Relaxed structures from a DFT study of Be on Ga's site next to a vacancy of As in GaAs (F-43m)

They can include metastable forms and reference structures, such as a clean host or a free molecule. Learned potentials proposed many of the starting structures, and made any amorphous part.

A periodic cell (As127BeGa127, charge +2), relaxed in r2SCAN:
255
Lattice="-11.3357 11.3357 11.3357 11.3357 -11.3357 11.3357 11.3357 11.3357 -11.3357" pbc="T T T"
Be 11.01 11.012 -11.01
As 12.671 9.984 -9.982
As 9.982 12.672 -9.982
Ga 11.339 8.509 -8.507
Ga 8.507 11.341 -8.507
As 7.082 7.083 -7.082
As 12.748 7.089 -7.088
As 9.913 9.915 -7.085
As 7.087 12.75 -7.087
Ga 5.668 5.669 -5.668
Ga 11.332 5.671 -5.669
Ga 16.99 5.676 -5.674
Ga 8.498 8.5 -5.665
Ga 14.161 8.501 -5.668
Ga 5.669 11.334 -5.669
Ga 11.32 11.322 -5.655
Ga 8.5 14.163 -5.667
Ga 5.674 16.992 -5.674
As 7.09 4.255 -4.254
As 12.751 4.254 -4.253
As 18.407 4.253 -4.251
As 4.253 7.092 -4.254
As 9.918 7.086 -4.251
As 15.58 7.087 -4.251
As 7.084 9.92 -4.25
As 4.253 12.752 -4.253
As 7.085 15.582 -4.251
As 4.251 18.408 -4.251
As 12.75 9.916 -4.246
As 9.914 12.751 -4.246
Ga 5.723 2.823 -2.821
Ga 11.341 2.835 -2.834
Ga 16.988 2.835 -2.833
Ga 2.821 5.724 -2.821
Ga 8.511 5.669 -2.831
Ga 14.165 5.668 -2.834
Ga 5.668 8.513 -2.831
Ga 11.334 8.5 -2.83
Ga 2.834 11.342 -2.834
Ga 8.498 11.336 -2.83
Ga 5.667 14.167 -2.834
Ga 2.833 16.989 -2.833
As 4.278 4.279 -1.452
As 7.122 1.416 -1.414
As 12.752 1.418 -1.416
As 18.395 1.412 -1.411
As 9.926 4.255 -1.416
As 15.58 4.25 -1.415
As 1.415 7.123 -1.415
As 7.096 7.097 -1.423
As 12.752 7.084 -1.416
As 4.253 9.928 -1.416
As 9.919 9.92 -1.417
As 1.416 12.754 -1.416
As 7.082 12.754 -1.416
As 4.249 15.582 -1.415
As 1.411 18.396 -1.411
Ga 5.711 0.014 -0.013
Ga 11.338 0.002 0
Ga 16.99 -0.014 0.015
Ga 8.525 2.846 0.013
Ga 14.168 2.831 0.003
Ga 19.826 2.761 0.032
Ga 0.012 5.713 -0.013
Ga 5.704 5.706 0.024
Ga 11.341 5.671 0.004
Ga 17.006 5.651 0.001
Ga 2.844 8.527 0.013
Ga 8.509 8.511 0.008
Ga 14.173 8.494 -0.003
Ga 0 11.34 0
Ga 5.67 11.343 0.004
Ga 2.829 14.169 0.003
Ga 8.493 14.175 -0.003
Ga -0.016 16.992 0.016
Ga 5.65 17.008 0.001
Ga 2.759 19.828 0.032
Ga 3.131 3.133 0.309
As 7.082 -1.419 1.421
As 12.752 -1.416 1.417
As 18.421 -1.421 1.423
As 9.925 1.418 1.424
As 15.582 1.416 1.422
As 12.751 4.249 1.419
As 18.431 4.233 1.415
As 7.093 4.254 1.426
As -1.421 7.084 1.421
As 4.252 7.094 1.426
As 9.919 7.086 1.42
As 15.59 7.076 1.415
As 1.416 9.927 1.424
As 7.084 9.921 1.42
As 12.752 9.913 1.411
As -1.417 12.754 1.417
As 4.248 12.753 1.419
As 9.912 12.754 1.411
As 1.414 15.583 1.422
As 7.074 15.592 1.415
As -1.423 18.423 1.423
As 4.231 18.433 1.415
As 4.266 1.369 1.455
As 1.367 4.268 1.455
Ga 5.651 -2.831 2.833
Ga 11.327 -2.825 2.826
Ga 17.001 -2.835 2.837
Ga 2.759 -0.03 2.845
Ga 8.504 0.003 2.833
Ga 14.165 0 2.837
Ga -0.032 2.761 2.845
Ga 11.339 2.839 2.843
Ga 17.003 2.827 2.836
Ga -2.833 5.652 2.833
Ga 8.51 5.678 2.849
Ga 14.175 5.659 2.83
Ga 0.002 8.506 2.833
Ga 5.676 8.512 2.849
Ga 11.337 8.504 2.832
Ga -2.826 11.329 2.826
Ga 2.838 11.341 2.843
Ga 8.503 11.339 2.832
Ga -0.001 14.167 2.838
Ga 5.657 14.177 2.831
Ga -2.837 17.003 2.837
Ga 2.825 17.005 2.836
Ga 5.694 2.849 2.87
Ga 2.847 5.697 2.87
As 7.075 -4.245 4.247
As 12.758 -4.238 4.24
As 4.231 -1.414 4.24
As -1.415 4.233 4.24
As -4.247 7.076 4.247
As 12.744 7.073 4.244
As 7.071 12.746 4.244
As -4.24 12.76 4.24
As 9.916 -1.415 4.251
As 15.586 -1.416 4.251
As 1.411 1.412 4.276
As 7.092 1.41 4.264
As 12.752 1.418 4.253
As 15.587 4.246 4.251
As 4.251 4.253 4.265
As 9.921 4.256 4.261
As 1.408 7.094 4.264
As 7.089 7.09 4.261
As -1.416 9.917 4.251
As 4.255 9.922 4.261
As 9.915 9.916 4.253
As 1.416 12.753 4.253
As -1.417 15.588 4.251
As 4.245 15.589 4.251
Ga 11.311 -5.63 5.632
Ga 14.183 8.467 5.641
Ga -5.631 11.313 5.631
Ga 8.466 14.184 5.641
Ga 8.487 -2.824 5.66
Ga 14.166 -2.823 5.668
Ga 5.65 0 5.665
Ga 11.331 0.007 5.666
Ga 2.833 2.834 5.684
Ga 8.505 2.842 5.678
Ga 14.17 2.831 5.669
Ga -0.001 5.651 5.665
Ga 5.674 5.676 5.681
Ga 11.334 5.672 5.686
Ga -2.825 8.489 5.66
Ga 2.84 8.507 5.678
Ga 8.503 8.504 5.685
Ga 0.005 11.333 5.666
Ga 5.671 11.336 5.686
Ga -2.824 14.168 5.668
Ga 2.83 14.171 5.669
As 12.788 -7.056 7.057
As 9.91 -4.241 7.084
As 7.074 -1.413 7.081
As 12.751 -1.408 7.082
As 4.249 1.417 7.091
As 9.917 1.418 7.088
As 12.751 4.246 7.087
As 1.415 4.25 7.091
As 7.085 4.253 7.091
As -1.415 7.076 7.081
As 4.251 7.087 7.091
As 9.921 7.097 7.104
As -4.243 9.912 7.084
As 1.416 9.919 7.088
As 7.096 9.922 7.104
As 12.703 9.882 7.069
As 9.881 12.705 7.069
As -7.057 12.79 7.057
As -1.41 12.753 7.082
As 4.245 12.753 7.087
Ga 11.026 -8.202 8.205
Ga -8.204 11.029 8.204
Ga 8.465 -5.639 8.489
Ga 5.657 -2.829 8.496
Ga 11.322 -2.809 8.491
Ga 2.829 -0.002 8.504
Ga 8.493 0.005 8.498
Ga -0.003 2.831 8.504
Ga 5.667 2.836 8.506
Ga 11.332 2.834 8.506
Ga -2.831 5.659 8.496
Ga 2.834 5.668 8.506
Ga 8.499 5.669 8.51
Ga -5.641 8.467 8.489
Ga 0.003 8.494 8.498
Ga 5.668 8.501 8.51
Ga -2.81 11.324 8.491
Ga 2.832 11.334 8.506
Ga 11.304 8.492 8.577
Ga 8.491 11.305 8.577
As 7.071 -4.242 9.927
As 4.248 -1.417 9.92
As 9.912 -1.409 9.919
As 1.416 1.418 9.919
As 7.082 1.418 9.919
As -1.419 4.249 9.92
As 9.914 4.248 9.922
As 4.253 4.254 9.921
As -4.244 7.073 9.927
As 1.416 7.084 9.919
As 7.088 7.089 9.923
As -1.411 9.913 9.919
As 4.246 9.916 9.922
As 9.88 -7.067 9.969
As -7.069 9.882 9.968
As 9.982 9.984 10.001
Ga 8.503 -2.83 11.334
Ga 0 0.002 11.333
Ga 5.67 -0.003 11.33
Ga 2.834 2.835 11.331
Ga 8.498 2.831 11.337
Ga -0.004 5.671 11.33
Ga 5.669 5.671 11.339
Ga -2.832 8.504 11.334
Ga 2.83 8.5 11.337
Ga 8.507 8.509 11.332
As 4.253 1.417 12.745
As 1.415 4.255 12.745
As 7.084 -1.418 12.752
As 7.085 4.252 12.753
As -1.42 7.086 12.752
As 4.25 7.086 12.753
Ga 2.844 -0.012 14.146
Ga -0.013 2.846 14.146
Ga 5.676 -2.847 14.161
Ga 5.668 2.832 14.16
Ga -2.849 5.678 14.161
Ga 2.831 5.669 14.16
As 1.414 1.416 15.549
As 4.252 -1.424 15.579
As -1.426 4.254 15.579
As 4.253 4.255 15.581
Ga 2.821 2.823 16.948
Ga 0.013 0.014 16.96

A periodic cell (As127BeGa127, charge +2), relaxed in HSE06:
255
Lattice="-11.3671 11.3671 11.3671 11.3671 -11.3671 11.3671 11.3671 11.3671 -11.3671" pbc="T T T"
Ga 11.398 8.603 -8.516
Ga 8.603 11.398 -8.516
As 7.103 7.103 -7.092
As 12.785 7.124 -7.118
As 9.952 9.952 -7.079
As 7.124 12.785 -7.118
Ga 5.676 5.676 -5.671
Ga 11.367 5.701 -5.688
Ga 8.525 8.525 -5.668
Ga 5.701 11.367 -5.688
As 7.103 4.261 -4.257
As 12.785 4.273 -4.268
As 4.261 7.103 -4.257
As 9.947 7.105 -4.257
As 7.106 9.947 -4.257
As 4.273 12.785 -4.268
Ga 17.021 2.88 -2.855
Ga 2.88 17.021 -2.855
Ga 5.683 2.843 -2.834
Ga 11.363 2.85 -2.847
Ga 2.843 5.683 -2.834
Ga 8.524 5.683 -2.838
Ga 14.204 5.694 -2.849
Ga 5.684 8.524 -2.838
Ga 11.369 8.529 -2.841
Ga 2.85 11.363 -2.847
Ga 8.53 11.369 -2.841
Ga 5.694 14.204 -2.849
As 7.109 1.425 -1.419
As 12.781 1.427 -1.421
As 18.452 1.462 -1.371
As 4.259 4.259 -1.417
As 9.947 4.264 -1.421
As 15.62 4.277 -1.413
As 1.425 7.109 -1.419
As 7.102 7.102 -1.42
As 12.788 7.107 -1.421
As 4.264 9.946 -1.421
As 9.946 9.946 -1.421
As 1.427 12.781 -1.421
As 7.107 12.788 -1.421
As 4.277 15.62 -1.413
As 1.462 18.452 -1.371
As 1.357 1.357 -1.335
Ga 5.696 0.015 0.015
Ga 2.836 2.836 -0.003
Ga 8.529 2.845 0
Ga 14.206 2.84 -0.003
Ga 0.015 5.696 0.015
Ga 5.681 5.681 0.002
Ga 11.371 5.681 -0.006
Ga 2.845 8.529 0
Ga 8.525 8.525 -0.006
Ga 5.681 11.371 -0.006
Ga 11.366 11.366 -0.004
Ga 2.84 14.206 -0.003
Be 0.333 0.333 0.332
As 7.109 -1.419 1.425
As 12.781 -1.421 1.427
As 1.357 -1.334 1.357
As -1.334 1.357 1.357
As 4.262 1.426 1.426
As 9.946 1.419 1.419
As 15.632 1.424 1.423
As 1.426 4.262 1.426
As 7.104 4.262 1.42
As 12.79 4.262 1.419
As -1.419 7.109 1.425
As 4.262 7.104 1.42
As 9.947 7.101 1.413
As 1.419 9.946 1.419
As 7.101 9.947 1.413
As -1.421 12.781 1.427
As 4.262 12.79 1.419
As 1.424 15.632 1.423
As 18.452 -1.372 1.462
As -1.371 18.452 1.462
Ga 5.683 -2.834 2.843
Ga 2.837 -0.003 2.837
Ga 8.529 0 2.844
Ga 14.206 -0.002 2.84
Ga -0.003 2.837 2.837
Ga 5.686 2.845 2.844
Ga 11.375 2.832 2.832
Ga 17.067 2.84 2.839
Ga -2.834 5.683 2.843
Ga 2.845 5.686 2.844
Ga 8.528 5.683 2.831
Ga 14.223 5.674 2.832
Ga 0 8.529 2.844
Ga 5.683 8.528 2.831
Ga 11.381 8.513 2.817
Ga 2.832 11.375 2.832
Ga 8.513 11.381 2.817
Ga -0.002 14.206 2.84
Ga 5.675 14.223 2.832
Ga 2.84 17.067 2.839
Ga 17.02 -2.854 2.88
Ga 11.363 -2.846 2.85
Ga -2.847 11.363 2.85
Ga -2.855 17.02 2.88
As 9.94 4.249 4.249
As 4.249 9.94 4.249
As 9.948 9.948 4.223
As 7.103 -4.257 4.261
As 12.785 -4.268 4.273
As 4.259 -1.417 4.259
As 9.947 -1.421 4.264
As 15.62 -1.413 4.277
As 1.426 1.426 4.262
As 7.104 1.421 4.262
As 12.79 1.42 4.262
As -1.417 4.259 4.259
As 4.265 4.265 4.265
As 15.64 4.258 4.257
As -4.257 7.103 4.261
As 1.421 7.104 4.262
As 7.102 7.101 4.257
As 12.796 7.102 4.254
As -1.421 9.946 4.264
As -4.268 12.785 4.272
As 1.42 12.79 4.262
As 7.102 12.796 4.254
As -1.413 15.62 4.277
As 4.258 15.64 4.257
Ga 11.39 5.644 5.644
Ga 8.538 8.538 5.626
Ga 5.644 11.39 5.643
Ga 11.353 11.353 5.639
Ga 5.677 -5.671 5.676
Ga 11.367 -5.687 5.701
Ga 2.843 -2.834 5.683
Ga 8.524 -2.838 5.683
Ga 14.204 -2.848 5.694
Ga 0.015 0.015 5.696
Ga 5.682 0.002 5.681
Ga 11.371 -0.006 5.681
Ga -2.834 2.843 5.683
Ga 2.845 2.845 5.686
Ga 8.528 2.831 5.683
Ga 14.223 2.832 5.674
Ga -5.671 5.676 5.676
Ga 0.002 5.682 5.681
Ga 5.683 5.683 5.683
Ga -2.838 8.524 5.683
Ga 2.831 8.528 5.682
Ga -5.687 11.367 5.701
Ga -0.006 11.371 5.681
Ga -2.848 14.204 5.694
Ga 2.832 14.223 5.674
As 7.103 -7.092 7.103
As 12.785 -7.117 7.124
As 4.262 -4.257 7.103
As 9.947 -4.257 7.105
As 1.425 -1.419 7.108
As 7.102 -1.42 7.102
As 12.788 -1.42 7.107
As -1.419 1.425 7.108
As 4.262 1.421 7.104
As 9.947 1.413 7.101
As -4.257 4.261 7.103
As 1.421 4.262 7.104
As 7.101 4.257 7.101
As 12.796 4.255 7.102
As -7.092 7.103 7.103
As -1.42 7.102 7.102
As 4.257 7.101 7.101
As 9.91 7.073 7.073
As -4.257 9.947 7.105
As 1.413 9.947 7.101
As 7.073 9.91 7.072
As -7.117 12.785 7.124
As -1.42 12.788 7.107
As 4.255 12.796 7.102
Ga 11.69 8.212 8.213
Ga 8.213 11.691 8.212
Ga 8.525 -5.668 8.525
Ga 5.684 -2.838 8.524
Ga 11.369 -2.84 8.529
Ga 2.845 0 8.528
Ga 8.525 -0.006 8.524
Ga 0.001 2.845 8.528
Ga 5.683 2.831 8.528
Ga 11.381 2.817 8.513
Ga 8.538 5.626 8.538
Ga -2.838 5.684 8.524
Ga 2.831 5.683 8.528
Ga -5.668 8.525 8.525
Ga -0.006 8.525 8.524
Ga 5.626 8.538 8.538
Ga -2.84 11.369 8.529
Ga 2.817 11.381 8.513
Ga 11.398 -8.516 8.603
Ga -8.516 11.398 8.603
As 7.106 -4.257 9.947
As 4.264 -1.421 9.946
As 9.946 -1.421 9.946
As 1.419 1.419 9.945
As 7.101 1.413 9.947
As 4.249 4.249 9.939
As 9.948 4.224 9.948
As -1.421 4.265 9.946
As -4.257 7.106 9.947
As 1.413 7.101 9.947
As 7.073 7.073 9.91
As -1.421 9.946 9.946
As 4.224 9.948 9.948
As 9.952 -7.079 9.951
As -7.079 9.952 9.952
Ga 8.603 -8.516 11.398
Ga 5.701 -5.687 11.367
Ga 2.85 -2.847 11.363
Ga 8.53 -2.841 11.369
Ga 5.681 -0.006 11.371
Ga 11.366 -0.003 11.366
Ga 2.832 2.832 11.374
Ga 8.513 2.817 11.38
Ga -2.846 2.85 11.363
Ga 5.644 5.644 11.389
Ga 11.353 5.639 11.353
Ga -5.687 5.701 11.367
Ga -0.006 5.681 11.371
Ga -2.84 8.53 11.369
Ga 2.817 8.513 11.38
Ga -8.516 8.603 11.398
Ga -0.003 11.366 11.366
Ga 5.639 11.353 11.353
Ga 8.212 8.212 11.69
As 7.124 -7.117 12.784
As 4.273 -4.268 12.785
As 1.427 -1.421 12.781
As 7.107 -1.42 12.788
As -1.421 1.427 12.781
As 4.262 1.42 12.79
As -4.268 4.273 12.785
As 1.42 4.262 12.79
As 7.102 4.254 12.796
As -7.117 7.124 12.784
As -1.42 7.107 12.788
As 4.254 7.102 12.796
Ga 5.694 -2.848 14.203
Ga 2.84 -0.002 14.205
Ga -0.002 2.84 14.205
Ga 5.674 2.832 14.223
Ga -2.848 5.694 14.203
Ga 2.832 5.674 14.223
As 4.277 -1.413 15.62
As 1.424 1.424 15.632
As -1.413 4.277 15.62
As 4.258 4.258 15.639
Ga 2.88 -2.854 17.02
Ga -2.854 2.88 17.02
Ga 2.84 2.84 17.067
As 1.462 -1.371 18.452
As -1.371 1.462 18.452

A periodic cell (As127BeGa127), relaxed in r2SCAN:
255
Lattice="-11.3357 11.3357 11.3357 11.3357 -11.3357 11.3357 11.3357 11.3357 -11.3357" pbc="T T T"
As 9.92 9.917 -7.086
As 7.086 12.753 -7.085
Ga 11.357 5.676 -5.66
Ga 8.498 8.501 -5.675
As 9.921 7.086 -4.256
As 7.081 9.918 -4.258
As 7.04 4.275 -4.227
Ga 11.358 2.842 -2.825
Ga 17.006 2.834 -2.829
Ga 8.516 5.687 -2.815
Ga 14.178 5.673 -2.829
Ga 5.663 8.503 -2.842
Ga 11.341 8.505 -2.832
Ga 8.498 11.337 -2.842
Ga 5.668 14.175 -2.842
As 18.419 1.413 -1.413
As 9.921 4.246 -1.416
As 4.241 4.251 -1.419
As 15.591 4.254 -1.413
As 7.076 7.088 -1.414
As 12.755 7.085 -1.417
As 4.251 9.918 -1.421
As 9.911 9.918 -1.425
As 1.414 12.752 -1.414
As 7.084 12.756 -1.425
As 4.251 15.596 -1.428
Ga 2.826 2.83 -0.002
Ga 8.498 2.827 -0.001
Ga 14.173 2.839 0.002
Ga 19.829 2.835 0.007
Ga 5.663 5.66 0.001
Ga 11.341 5.67 0.003
Ga 2.835 8.5 -0.002
Ga 8.502 8.503 0.001
Ga -0.007 11.343 0.011
Ga 5.671 11.336 -0.008
Ga 11.324 11.337 -0.006
Ga 2.835 14.173 -0.006
As 4.245 1.412 1.414
As 9.92 1.415 1.415
As 15.585 1.415 1.418
As 1.414 4.249 1.416
As 7.081 4.243 1.416
As 12.759 4.258 1.42
As -1.415 7.089 1.416
As 4.251 7.081 1.416
As 9.911 7.077 1.416
As 1.422 9.914 1.412
As 7.081 9.917 1.415
As 12.723 9.905 1.403
As 4.257 12.755 1.408
As 9.91 12.757 1.413
As 1.402 15.569 1.418
As 4.247 18.422 1.405
As 1.413 21.246 1.409
As -1.475 12.663 1.482
Be -2.537 11.04 2.538
Ga 2.826 -0.005 2.832
Ga 8.5 -0.004 2.832
Ga 14.162 -0.002 2.829
Ga 19.836 -0.002 2.83
Ga -0.003 2.834 2.835
Ga 5.661 2.828 2.834
Ga 11.338 2.837 2.833
Ga 17 2.838 2.837
Ga -2.833 5.678 2.835
Ga 2.83 5.667 2.833
Ga 8.498 5.66 2.835
Ga 14.18 5.686 2.834
Ga -0.006 8.513 2.841
Ga 5.671 8.494 2.834
Ga 11.324 8.496 2.835
Ga 2.85 11.323 2.821
Ga 8.499 11.335 2.833
Ga 0.001 14.095 2.808
Ga 5.672 14.177 2.82
Ga 2.831 16.991 2.823
Ga -0.012 19.826 2.827
As 7.083 -4.247 4.247
As 4.249 -1.416 4.249
As 9.92 -1.421 4.249
As 15.58 -1.42 4.246
As 12.751 1.417 4.25
As -1.475 9.984 4.162
As 1.446 12.747 4.245
As -1.391 15.586 4.211
As 4.257 15.59 4.245
As 1.423 18.421 4.242
As 1.415 1.416 4.251
As 7.086 1.417 4.251
As 4.247 4.249 4.252
As -1.417 4.255 4.251
As 9.924 4.255 4.253
As 15.584 4.256 4.253
As 1.414 7.088 4.25
As 7.084 7.077 4.254
As 12.766 7.106 4.252
As 4.257 9.91 4.253
As 9.91 9.914 4.255
As 7.081 12.752 4.25
Ga -2.845 8.571 5.623
Ga 0.001 11.309 5.593
Ga 5.67 -5.663 5.668
Ga 11.315 -5.659 5.666
Ga 2.837 -2.832 5.672
Ga 8.493 -2.827 5.669
Ga 14.161 -2.836 5.664
Ga 0.002 -0.001 5.671
Ga 5.664 0.003 5.671
Ga 11.332 0.001 5.668
Ga 16.997 0 5.662
Ga -2.832 2.837 5.669
Ga 2.828 2.836 5.672
Ga 8.504 2.835 5.671
Ga 14.164 2.838 5.669
Ga -0.009 5.682 5.67
Ga 5.668 5.66 5.673
Ga 11.344 5.679 5.67
Ga 2.835 8.496 5.671
Ga 8.499 8.492 5.677
Ga 5.672 11.322 5.675
Ga 2.852 14.167 5.665
Ga 8.497 14.171 5.669
Ga -2.625 14.391 5.89
As -4.303 10.096 6.891
As 7.082 -7.081 7.088
As 12.711 -7.069 7.1
As 15.577 -4.253 7.085
As 4.255 -4.246 7.088
As 9.907 -4.242 7.086
As 1.423 -1.413 7.092
As 7.081 -1.411 7.089
As 12.749 -1.418 7.083
As -1.412 1.419 7.089
As 4.248 1.419 7.09
As 9.918 1.418 7.089
As 15.583 1.418 7.083
As 7.084 4.245 7.093
As -4.252 4.259 7.079
As 1.413 4.258 7.089
As 12.749 4.256 7.091
As -1.44 7.124 7.055
As 4.251 7.074 7.094
As 9.913 7.073 7.098
As 1.402 9.92 7.067
As 7.078 9.894 7.106
As -1.39 12.712 7.084
As 4.257 12.747 7.088
As 9.909 12.747 7.086
As 1.432 15.585 7.083
Ga -5.654 8.605 8.391
Ga 11.315 -8.504 8.51
Ga 8.497 -5.661 8.509
Ga 14.154 -5.668 8.502
Ga 5.667 -2.826 8.512
Ga 11.331 -2.831 8.503
Ga 2.844 0.001 8.52
Ga 8.502 0.001 8.511
Ga 14.165 -0.001 8.501
Ga 0.009 2.836 8.513
Ga 5.673 2.823 8.514
Ga 11.326 2.836 8.516
Ga 8.5 5.648 8.527
Ga -2.836 5.694 8.482
Ga 2.839 5.658 8.517
Ga 14.175 5.684 8.492
Ga -0.009 8.5 8.49
Ga 5.67 8.461 8.538
Ga 11.336 8.5 8.498
Ga -2.883 11.321 8.465
Ga 2.831 11.325 8.49
Ga 8.497 11.327 8.505
Ga -5.702 14.143 8.508
As 9.907 -7.083 9.927
As 7.084 -4.242 9.928
As 12.748 -4.249 9.921
As 4.265 -1.409 9.943
As 9.921 -1.418 9.923
As 1.43 1.418 9.94
As 7.086 1.41 9.933
As 4.257 4.232 9.941
As -1.423 4.264 9.907
As -4.263 7.145 9.854
As 1.412 7.084 9.915
As 12.747 7.081 9.918
As -7.08 9.93 9.893
As -1.434 9.927 9.891
As 4.247 9.907 9.92
As 9.914 9.907 9.921
As 1.423 12.744 9.92
As -4.254 12.752 9.912
As 9.896 4.221 9.958
As 7.073 7.02 9.979
Ga 5.667 -5.657 11.344
Ga 11.331 -5.666 11.338
Ga 2.836 -2.831 11.338
Ga -2.836 2.844 11.326
Ga -5.666 5.704 11.294
Ga 0 5.664 11.334
Ga 11.327 5.656 11.334
Ga -8.499 8.504 11.318
Ga -2.839 8.506 11.317
Ga 2.837 8.484 11.338
Ga 8.496 8.483 11.34
Ga -5.673 11.335 11.33
Ga -0.012 11.329 11.324
Ga 5.663 11.33 11.335
Ga 8.49 -2.817 11.352
Ga 5.701 -0.011 11.378
Ga 2.864 2.82 11.378
Ga 8.49 2.789 11.404
Ga 5.681 5.558 11.439
As 9.92 -9.921 12.749
As -4.257 4.273 12.727
As -1.422 7.087 12.741
As -4.253 9.918 12.746
As 1.413 9.911 12.744
As 7.081 -7.08 12.759
As 4.265 -4.227 12.76
As 7.166 -1.351 12.819
As 4.282 1.393 12.81
As 1.414 4.241 12.757
As 4.255 7.06 12.764
As 9.901 7.057 12.761
As 7.082 9.912 12.752
As 7.032 4.057 12.93
Ga 2.81 -0.027 14.142
Ga 5.701 -2.791 14.159
Ga -0.004 2.826 14.176
Ga 2.848 5.634 14.174
Ga 8.453 5.631 14.155
Ga -2.839 5.671 14.16
Ga -5.672 8.501 14.164
Ga 0.002 8.492 14.166
Ga 5.663 8.496 14.169
Ga 5.725 2.468 14.551
As 7.086 -4.236 15.58
As 4.282 -1.359 15.563
As 1.419 1.416 15.585
As 4.257 4.197 15.602
As -1.427 4.252 15.581
As 1.422 7.067 15.584
As 7.081 7.078 15.586
Ga 5.725 0.382 16.637
Ga 5.673 -5.655 16.992
Ga 2.864 -2.791 16.99
Ga -0.004 0.006 16.995
Ga 2.793 2.865 17.035
Ga 5.633 5.674 16.977
As 4.257 -4.229 18.402
As 1.414 -1.412 18.41
As 4.257 1.432 18.367
Ga 2.848 0.005 19.804
As 1.422 1.415 21.237
Ga 0.002 -0.004 22.662
